* the gas-phase dissociation MoCp2F → MoCp2 + F: ωB97M-V//ωB97X-D3(BJ) (remark: not checked against measurements) bond dissociation energy at 0 K 4.48 eV
* gas-phase dissociation InMe(AsH3) → In(AsH3) + CH3: r²SCAN-D4//ωB97X-D3(BJ) (remark: not checked against measurements) bond dissociation energy at 0 K 2.04 eV
* SiF2(NH2) → SiF2 + NH2 (gas phase): ωB97M-V//ωB97X-D3(BJ) (remark: not checked against measurements) bond dissociation energy at 0 K 2.38 eV
* gas-phase dissociation HfCp(OMe)3 → HfCp(OMe)2 + OCH3: r²SCAN-D4//ωB97X-D3(BJ) (remark: not checked against measurements) bond dissociation energy at 0 K 4.65 eV
* gas-phase dissociation Hf(OMe)2 → Hf(OMe) + OCH3: CCSD(T)//ωB97X-D3(BJ) (remark: not checked against measurements) bond dissociation energy at 0 K 5.27 eV
* the gas-phase dissociation SnH2(SiH3) → SnH(SiH3) + H: CCSD(T)//ωB97X-D3(BJ) (remark: not checked against measurements) bond dissociation energy at 0 K 2.13 eV
* removal of one fluorine atom from a free CF2=CH molecule to leave C2HF, parent molecule: 2,2-difluorovinyl radical: B2GP-PLYP-D3(BJ)//ωB97X-D3(BJ) (remark: not checked against measurements) bond dissociation energy at 0 K 2.61 eV
* the gas-phase dissociation Mo(NH2)4 → Mo(NH2)3 + NH2: CCSD(T)//ωB97X-D3(BJ) (remark: not checked against measurements) bond dissociation energy at 0 K 3.00 eV
* removal of one hydrogen atom from a free CF3CH=CHF molecule to leave CF3CHCF, parent molecule: (E)-1,3,3,3-tetrafluoropropene: CCSD(T)//ωB97X-D3(BJ) (remark: not checked against measurements) bond dissociation energy at 0 K 4.86 eV
* HfF4(PH3) → HfF4 + PH3 (gas phase): ωB97M-V//ωB97X-D3(BJ) (remark: not checked against measurements) bond dissociation energy at 0 K 0.39 eV
* gas-phase dissociation GaH2(NHtBu) → GaH2 + NHtBu: ωB97M-V//ωB97X-D3(BJ) (remark: not checked against measurements) bond dissociation energy at 0 K 3.70 eV
* gas-phase dissociation SeH(NHMe) → SeH + NHMe: PBE0-D3(BJ)//ωB97X-D3(BJ) (remark: not checked against measurements) bond dissociation energy at 0 K 2.14 eV
* cleavage of the HfBr2–O bond in gas-phase HfOBr2: PBE0-D3(BJ)//ωB97X-D3(BJ) (remark: not checked against measurements) bond dissociation energy at 0 K 7.23 eV
* cleavage of the Mn(CO)2–H bond in gas-phase MnH(CO)2: PBE0-D3(BJ)//ωB97X-D3(BJ) (remark: not checked against measurements; a ground state's spin is unsure) bond dissociation energy at 0 K 2.27 eV
* the gas-phase dissociation Nb(NEt2) → Nb + NEt2: B2GP-PLYP-D3(BJ)//ωB97X-D3(BJ) (remark: not checked against measurements) bond dissociation energy at 0 K 3.56 eV
* SiH3(CF3) → SiH3 + CF3 (gas phase): PBE0-D3(BJ)//ωB97X-D3(BJ) (remark: not checked against measurements) bond dissociation energy at 0 K 3.41 eV
* gas-phase dissociation HNiPr2 → NHiPr + iPr, parent molecule: diisopropylamine: r²SCAN-D4//ωB97X-D3(BJ) (remark: not checked against measurements) bond dissociation energy at 0 K 3.00 eV
* the gas-phase dissociation CFClI → CFI + Cl: PBE0-D3(BJ)//ωB97X-D3(BJ) (remark: not checked against measurements) bond dissociation energy at 0 K 2.96 eV
* gas-phase dissociation Rh(MeCp)2 → Rh(MeCp) + MeCp: PBE0-D3(BJ)//ωB97X-D3(BJ) (remark: not checked against measurements) bond dissociation energy at 0 K 3.74 eV
* gas-phase dissociation MoO(acac)2 → Mo(acac)2 + O, acac: acetylacetonato: ωB97M-V//ωB97X-D3(BJ) (remark: not checked against measurements) bond dissociation energy at 0 K 6.09 eV
* cleavage of the RuCl(OH)–Cl bond in gas-phase RuCl2(OH): PBE0-D3(BJ)//ωB97X-D3(BJ) (remark: not checked against measurements; a ground state's spin is unsure) bond dissociation energy at 0 K 2.70 eV
* cleavage of the CN–I bond in gas-phase ICN, parent molecule: cyanogen iodide: ωB97M-V//ωB97X-D3(BJ) (remark: not checked against measurements) bond dissociation energy at 0 K 3.48 eV
* gas-phase dissociation i-Si4H10 → Si(SiH3)3 + H: r²SCAN-D4//ωB97X-D3(BJ) (remark: not checked against measurements) bond dissociation energy at 0 K 3.39 eV
* gas-phase dissociation Te(iPr)Cl → Te(iPr) + Cl: ωB97M-V//ωB97X-D3(BJ) (remark: not checked against measurements; a structure keeps a stray imaginary mode) bond dissociation energy at 0 K 2.68 eV
* gas-phase dissociation SbEtCl2 → SbCl2 + C2H5: CCSD(T)//ωB97X-D3(BJ) (remark: not checked against measurements) bond dissociation energy at 0 K 2.42 eV
* the gas-phase dissociation IrCp(C4H6) → Ir(C4H6) + Cp, ligand: butadiene: ωB97M-V//ωB97X-D3(BJ) (remark: not checked against measurements) bond dissociation energy at 0 K 5.55 eV
* GeH2(SiH3) → GeH2 + SiH3 (gas phase): CCSD(T)//ωB97X-D3(BJ) (remark: not checked against measurements) bond dissociation energy at 0 K 2.06 eV
* the gas-phase dissociation Si(O)Me → SiMe + O: CCSD(T)//ωB97X-D3(BJ) (remark: not checked against measurements) bond dissociation energy at 0 K 6.07 eV
* the gas-phase dissociation SiEt(NMe2) → SiEt + NMe2: r²SCAN-D4//ωB97X-D3(BJ) (remark: not checked against measurements) bond dissociation energy at 0 K 3.76 eV
* the gas-phase dissociation HfOCl → HfO + Cl: PBE0-D3(BJ)//ωB97X-D3(BJ) (remark: not checked against measurements) bond dissociation energy at 0 K 4.42 eV
* cleavage of the BO–I bond in gas-phase BOI: PBE0-D3(BJ)//ωB97X-D3(BJ) (remark: not checked against measurements) bond dissociation energy at 0 K 3.66 eV
* gas-phase dissociation ZnMe(OAc) → Zn(OAc) + CH3: ωB97M-V//ωB97X-D3(BJ) (remark: not checked against measurements) bond dissociation energy at 0 K 3.18 eV